Simulation summary

monoclinic Ga2MnTiY2B (Cm, no. 8) by r2SCAN+rVV10 -> heat of formation -0.5 eV per atom
monoclinic ordered CdSe0.25S0.5Te0.25 (Cm, no. 8) by PBEsol -> mh* (harmonic average over directions) 0.192 m₀, formation energy referenced to the Cm phases of Cd4Se3Te and Cd4S3Te 1.433 meV atom⁻¹